Computed values

Within HSE06 on r²SCAN geometries, Ge-doped MgZnO2 (Pmc2₁), 6.25% Ge_Zn, 1.3×10²¹ cm⁻³ (ordered alloy, neutral dopants (periodic supercell), pristine r2SCAN lattice, site symmetry Cs, spin-orbit coupling excluded) (remark: not checked against measurements) is found to have a calculated undoped host band gap of 3.844 eV.